- α-cristobalite SiO2(101) with 4.9 single silanols per nm², C atom (in a molecule with no bond to the surface; bonded to 3 H and C) of intact adsorbed butanal, coverage 0.61 per nm²: HSE06 ΔSCF on r2SCAN+rVV10 geometries (remark: not checked against measurements; at best metastable, as a reacted form is lower) core-level C 1s binding-energy shift (relative to C bonded to 3 H and C in gaseous butanal) -0.35 eV